Simulation summary

SiO2 on Si(001) (model 2), Si dangling bond (backed by three Si, a model of the Pb1 centre) near the interface, 1.1 Å into the Si from interface 2, total charge 0, reaction: Si• + H2 → Si-H + H by LC-ωPBE (remark: one path at one site in one model; the released atom ends up bonded, not free; the same calculation in HSE06 missed its lab check) => energy of the initial state relative to the neutral dangling bond alone and H2 in the gas 0.22 eV, energy of the transition state relative to the neutral dangling bond alone and H2 in the gas 1.53 eV, energy of the final state relative to the neutral dangling bond alone and H2 in the gas 0.65 eV, reaction energy from separated reactants to separated products 1.11 eV
Si dangling bond bonded to two Si atoms and one O atom near the SiO2/strained Si0.75Ge0.25(001) interface, Si0.75Ge0.25 at the in-plane lattice constant of Si, 0.7 Å into the Si0.75Ge0.25 from interface 2, total charge 0, reaction: Si• + H2 → Si-H + H by HISS (remark: one path at one site in one model; the released atom ends up bonded, not free; the same calculation in HSE06 missed its lab check) => energy of the initial state relative to the neutral dangling bond alone and H2 in the gas 0.56 eV, energy of the transition state relative to the neutral dangling bond alone and H2 in the gas 1.18 eV, energy of the final state relative to the neutral dangling bond alone and H2 in the gas 0.57 eV, reaction energy from separated reactants to separated products 1.13 eV